Computed values

## orthorhombic Sr2CuGe3 (space group Fmmm, orthorhombic)
r²SCAN results
field gradient Vzz (Cu): 4.50 ×10²¹ V/m²
field gradient's asymmetry (Cu): 0.03
quadrupole coupling size (Cu): 23.9 MHz
highest NQR line (Cu): 12.0 MHz

## tetragonal BaIrIn6 (space group P4/mmm, tetragonal)
r²SCAN results
absorption of a small sphere in water (400 to 700 nm): 15 μm²/μm³
absorption of a small sphere in water (700 to 1350 nm): 6.6 μm²/μm³

## Al2Se3 (space group Cc)
r²SCAN results
electron density of states mass: 0.25 m_e
effective density of conduction states at 300 K: 3.2e+18 per cm³
distance to the next conduction band: 0.43 eV
hole mass: 1.4 m_e
hole density of states mass: 3.1 m_e
effective density of valence states at 300 K: 1.3e+20 per cm³

## monoclinic ordered Rb0.5Na0.5SbO2 (space group C2, monoclinic)
r2SCAN shifted to the HSE06 gap results
refractive index at long wavelengths: 1.85
electronic permittivity: 3.42
refractive index at 589 nm: 1.91
birefringence at long wavelengths: 0.143
birefringence at 589 nm: 0.156
Abbe number: 18

## La8Rh5Cu (space group I-4)
r²SCAN results
resistivity times mean free path along worst axis: 96.7 ×10⁻¹⁶ Ω m²

## orthorhombic ScZnGa6 (space group Cmmm, orthorhombic)
r²SCAN results
energy of formation: -0.14 eV/atom

## monoclinic Rb2NaVI6 (space group C2/m, monoclinic)
r2SCAN+U+rVV10 results
site moments (V): 2.03 μB

## cubic RbMgBO3 (space group P213, cubic)
r²SCAN results
bulk over shear modulus: 2.26
longitudinal sound speed: 5.41 km/s
transverse sound speed: 2.85 km/s
mean sound speed: 3.19 km/s
Debye temperature: 395 K
minimum lattice thermal conductivity: 1.1 W/(m K)

## Bi2CuIrO8 (space group Cmmm)
r²SCAN results
log moment slope with log volume: 0.62
hydrostatic bulk modulus: 143 GPa

## Ba2Pd4InSb3 (space group P-4m2)
r²SCAN results
states at the Fermi level per eV per atom of its element (Ba 5d): 0.56
states at the Fermi level per eV per atom of its element (Pd 4d): 0.35
states at the Fermi level per eV per atom of its element (In 5s): 0.14
states at the Fermi level per eV per atom of its element (In 5p): 0.67
states at the Fermi level per eV per atom of its element (Sb 5s): 0.055
states at the Fermi level per eV per atom of its element (Sb 5p): 0.61

## orthorhombic Li7B18Cl (space group Amm2, orthorhombic)
HSE results
computed band gap: 1.91 eV

## orthorhombic La5IrSi2 (space group Pnma, orthorhombic)
r²SCAN results
states at Fermi level with spin-orbit coupling: 0.64 per eV per atom
cohesive energy with spin-orbit coupling: 5.11 eV/atom

## tetragonal RhPt2Ag (space group P4/mmm, tetragonal)
r²SCAN results
permittivity at 633 nm (ε1): -17
permittivity at 633 nm (ε2): 25

## orthorhombic ordered Hf0.75Ti0.25Ru (space group Pmmm, orthorhombic)
r²SCAN results
plasma frequency: 4.32 eV
rms Fermi velocity: 7.72 ×10⁵ m/s
resistivity times mean free path: 20.6 ×10⁻¹⁶ Ω m²
lowest plasma frequency: 4.25 eV
highest plasma frequency: 4.40 eV
resistivity times mean free path along best axis: 20.0 ×10⁻¹⁶ Ω m²

## hexagonal ThPtGa (space group P-62m, hexagonal)
r²SCAN results
bulk modulus: 129 GPa

## Bi4FeS7 (space group C2/m)
r²SCAN results
electrons per atom (filled shells, Bi 6s): 1.9
band centre from the valence band top (filled shells, Bi 6s): -10.85 eV
electrons per atom (filled shells, Bi 6p): 2.2
electrons per atom (filled shells, Fe 3d): 6.3
band centre from the valence band top (filled shells, Fe 3d): -3.01 eV
electrons per atom (filled shells, S 3p): 4.7

## triclinic RbKCrO3 (space group P-1, triclinic)
HSE results
sizes of the largest moments within atomic spheres (Cr): 1.59 μB

## monoclinic Rb2La2PuO6 (space group C2/m, monoclinic)
r²SCAN results
effective density of valence states at 300 K: 1.7e+21 per cm³
distance to the next valence band of its spin: 0.00 eV
distance to the valence top of the other spin: 1.69 eV

## rhombohedral YNi2RuGa4 (space group R-3m, rhombohedral)
r²SCAN results
colour CIELAB (L*): 75
colour CIELAB (a*): 2
colour CIELAB (b*): 4
colour CIELAB (C*): 4

## C7H3NO5W (space group P21/c)
r2SCAN+rVV10 results
nearest neighbours (C–H): 1.09 Å
nearest neighbours (C–O): 1.14 Å
nearest neighbours (C–N): 1.15 Å
nearest neighbours (W–C): 1.98 Å

## monoclinic RbNpTiO5 (space group C2/c, monoclinic)
r²SCAN results
volume: 16.9 Å³/atom

## Rb2Y2PaTe6 (space group C2/m)
r2SCAN+rVV10 results
mean electron mass: 2.70 m_e

## triclinic K3Tl2US6 (space group P-1, triclinic)
r2SCAN+rVV10 results
volume: 27.1 Å³/atom

## monoclinic Zr2Co2Ga (space group C2/c, monoclinic)
r²SCAN results
volume: 16.0 Å³/atom